Simulation summary

[LDA] CrN2Ti (P4/mmm), (110) facet, 8.3 Å film (remark: doubtful: it includes the strain energy of another functional's geometry): surface energy = 1.73 J/m2
[SevenNet-0 (machine-learned potential)] Al4Li5 (P-3m1), (10-10) facet, 15.4 Å film: surface energy = 0.77 J/m2
[PBE] HfZrO4 (Pmmn), (010) surface, 5.4 Å film: surface energy = 1.65 J/m2
[revPBE] MoTaW (Fmm2), (100) facet, 7.9 Å film (remark: doubtful: it includes the strain energy of another functional's geometry): surface energy = 3.50 J/m2
[PBE] L12 Pd3Sn (Pm-3m), (111) facet, 13.8 Å film (remark: doubtful: it includes the strain energy of another functional's geometry): surface energy = 1.11 J/m2
[PET-MAD-S 1.6 (machine-learned potential)] rock-salt CsF (Fm-3m), (110) surface, 12.8 Å film: surface energy = 0.31 J/m2
[PET-OMat-S (machine-learned potential)] C3Mo2W (Cm), (010) facet, 8.7 Å film: surface energy = 3.52 J/m2
[PET-OMat-S (machine-learned potential)] HgMgS2 (R3m), (11-20) facet, 6.2 Å film: surface energy = 0.38 J/m2
[PBEsol] NbPt2 (Immm), (001) facet, 8.5 Å film: surface energy = 2.58 J/m2
[PBEsol] V2C (P-3m1), (10-10) surface, 9.9 Å film: surface energy = 3.62 J/m2
[PBE+rVV10L] MoW (Cmmm), (010) facet, 4.5 Å film (remark: doubtful: it includes the strain energy of another functional's geometry): surface energy = 3.28 J/m2
[r²SCAN] AlGaInP3 (P3m1), (11-20) facet, 5.9 Å film (remark: doubtful: it includes the strain energy of another functional's geometry): surface energy = 0.89 J/m2